First-principles data

Compound & Case & Theory & Remark & Ga 1s binding energy shift in the initial-state approximation, relative to the Ga mean in the pristine film [eV] & Initial-state Ga 1s core-level binding energy shift relative to the same atom in the defect-free structure [eV] \\
\hline
InGaZnO4 in the amorphous state & Ga atom (bonded to 4 O; 3.73 Å from the defect) at an O vacancy holding one H (charge -1; as H on metal; the missing O was bonded to 2 In, 1 Ga and 1 Zn; nearest metals Zn at 1.6 Å, Ga at 2.2 Å, In at 2.4 Å, Ga at 3.1 Å and In at 3.3 Å) & r²SCAN & not checked against measurements; a learned potential made the glass; metals trap two of the electrons, and in HSE06 such forms are almost never as stable as charge +1; without the cell's charged background, about 0.2 eV higher per unit of positive charge; with the core hole its sign may differ & 0.14 & 0.04 \\